Simulation summary

Calculations on Sc4Ru3Pd [I4/mmm] with HSE06 yield a theoretical energy gap of 0.00 eV.
With r2SCAN, we obtain for Ti3MoN4 [R-3m] (+2% biaxial strain in the (0001) plane) a theoretical energy gap of 0.00 eV.
Calculations on LaScNb2Si2 [Ima2] with HSE06 yield a theoretical energy gap of 0.00 eV.
With HSE06+SOC, we obtain for GdSH [P4/nmm] a theoretical energy gap of 0.32 eV.
With r2SCAN, we obtain for MoB3 [R-3m] (on the lattice of CrB3) a theoretical energy gap of 0.00 eV.
With r2SCAN, we obtain for Co5Al2In [Cmmm] a theoretical energy gap of 0.00 eV.
Calculations on RhNiZnGa [F-43m] (+3.6% biaxial strain in the (110) plane) with OFR2 yield a theoretical energy gap of 0.00 eV.
Calculations on Hg3AsCl2Br [Pm] with HSE06 yield a theoretical energy gap of 1.09 eV.
Calculations on Au2HgSiS3Se [Cm] (on the lattice of Ag2HgSiS3Se) with M11 (remark: doubtful) yield a theoretical energy gap of 5.44 eV.
Calculations on B1 CdS (at 7.5 GPa) with TASK yield a theoretical energy gap of 1.23 eV. Experimentally, CdS (P63mc) at ambient pressure has a band gap of 2.4 eV (bulk).
With PBEsol, we obtain for Pd3Al2Sn3 [R-3m] a theoretical energy gap of 0.00 eV.
Calculations on CdTeMoO6 [P-421m] (+3% uniaxial strain along [110], other dimensions held) with rVV10 yield a theoretical energy gap of 2.93 eV. In experiments on unstrained CdTeMoO6 (tetragonal, P-421m), the band gap is 3.59 eV.
With HSE06, we obtain for NbFeBC [P4/nmm] a theoretical energy gap of 0.00 eV.
Calculations on Co3NiAl2 [Cm] (-1.6% biaxial strain in the (100) plane) with HSE06 yield a theoretical energy gap of 0.00 eV.
Calculations on MgHg3STe3 [R3m] (on the lattice of MgCd3STe3) with LDA yield a theoretical energy gap of 0.00 eV.
With HSE12s, we obtain for Mo2CrTaN4 [P-3m1] (on the lattice of Mo2CrRuN4) a theoretical energy gap of 0.00 eV.